## Hg3PO4Br [P213]
GGA-PBEsol results
computed minimum vertical band gap: 2.292 eV

## InGaBiBr [P6$_{3}$mc, No. 186], at the lattice parameters of InGaBiCl
PBE+D3(BJ) results
computed minimum vertical band gap: 0.165 eV

## CuAg$_{3}$Cl$_{4}$ [P-43m, No. 215]
GFN1-xTB (tight binding) results
computed minimum vertical band gap: 1.872 eV

## Ga$_{2}$Al$_{2}$SbAs$_{3}$ [Cm, No. 8], biaxial ε$_{∥}$ = +0.75%, (010) plane
GGA-PBE results
computed minimum vertical band gap: 0.386 eV